DFT results

compound, space group, theory, theoretical density [g cm⁻³], cohesive energy per atom [eV atom⁻¹]
O₆TiVY, "P2₁/c, monoclinic", DFT (r2SCAN), 4.74, 6.62